According to HSE06 on r²SCAN geometries, an In atom (neighbours O at 2.10, 2.10, 2.12, 2.15 and 2.18 Å; nearest metal In at 3.19 Å; 4.06 Å from the defect) at interstitial H (charge 0; as H on metal; nearest metals Zn at 2.0 Å, Ga at 2.5 Å, Zn at 2.6 Å, Ga at 2.8 Å and Ga at 3.2 Å) in amorphous InGaZnO4 (remark: a learned potential made the glass; the structure isn't a minimum in HSE06; this method's Ga and In couplings were 30 to 70% too small in two measured radicals; the isotropic part lacks core polarization; this form is never the stable one in HSE06) has an isotropic ¹¹⁵In hyperfine coupling of 38.5 MHz, a principal ¹¹⁵In hyperfine value (smallest in size) of 32.1 MHz, a principal ¹¹⁵In hyperfine value (middle in size) of 32.5 MHz and a principal ¹¹⁵In hyperfine value (largest in size) of 50.9 MHz.